DFT (PBEsol) predicts that the open ledge with line direction [11-2] on the (111)-oriented surface of cubic Cu [#225] (single-layer height, without reconstruction) (remark: not checked against measurements; fitted to a few narrow terraces) has a step-step repulsion strength A (energy per length A/w² at step spacing w) of 111 meV Å.